[HSE06, on the structure from r2SCAN+U, of the electrons alone, at long wavelengths] LiGdMo2O8 (space group I-4): optical birefringence = 0.010, n = 1.977 [experimental value: LiGdMo2O8 (scheelite, I41/a): refractive index 1.95 (single crystal, approximate, both polarisations)]
[HSE06, with r2SCAN's spin-orbit correction] HfTeO5 (space group C2/c): calculated photodiode E_g = 3.90 eV